{"formula": "reaction Ru(EtCp)2(g) + 28 H2O(g) → Ru(s) + 14 CO2(g) + 37 H2(g)", "xc": "optB88-vdW//rev-vdW-DF2", "remark": "this method missed its lab check, putting depositions too far uphill", "electronic reaction energy [eV]": 12.09, "reaction free energy with each gas at 1 bar (200 °C) [eV]": -5.69, "reaction free energy with each gas at 1 bar (300 °C) [eV]": -8.03, "reaction free energy with each gas at 1 bar (400 °C) [eV]": -10.47}
{"formula": "reaction 5/3 AlH3(N(CH3)3)(g) + MoCl5(g) → Mo(s) + 5/3 AlCl3(g) + 5/3 N(CH3)3(g) + 5/2 H2(g)", "xc": "optB88-vdW//rev-vdW-DF2", "remark": "this method missed its lab check, putting depositions too far uphill", "electronic reaction energy [eV]": -4.07, "reaction free energy with each gas at 1 bar (200 °C) [eV]": -6.05, "reaction free energy with each gas at 1 bar (300 °C) [eV]": -6.43, "reaction free energy with each gas at 1 bar (400 °C) [eV]": -6.81}